Computed values

Q: What does DFT-r2SCAN give for an O atom (bonded to 2 In and 1 Ga; 3.04 Å from the defect) at interstitial H (charge -1; as a hydroxyl; nearest metals Ga at 2.3 Å, Ga at 2.8 Å, In at 3.3 Å, In at 3.3 Å and In at 3.6 Å) in amorphous InGaZnO4 cooled from the melt at 270 K/ps (remark: such values missed their lab check; a learned potential made the glass; metals trap two of the electrons, and in HSE06 such forms are almost never as stable as charge +1)?
A: The quadrupole coupling C_Q of ¹⁷O is 4.60 MHz and the field-gradient asymmetry η is 0.34.

Task: estimate the HSE06 on r²SCAN geometries result for an O atom (bonded to 3 In and 1 Ga; to 2 In and 1 Ga without the defect; 2.69 Å from the defect) at an O vacancy holding two H (charge 0; as two H on metals; the missing O was bonded to 4 In; nearest metals In at 1.9 Å, In at 2.4 Å, In at 2.6 Å, In at 3.5 Å and In at 3.6 Å) in In-Ga-Zn oxide (amorphous, 2:1:1 metal atomic ratio) (remark: such values missed their lab check; a learned potential made the glass; includes a lasting rearrangement of the glass; the sign means little, as η is near 1).
Answer: quadrupole coupling C_Q of ¹⁷O 1.91 MHz